Hf2Pt2AlBi (space group I-42d) | r²SCAN | formation energy -0.97 eV/atom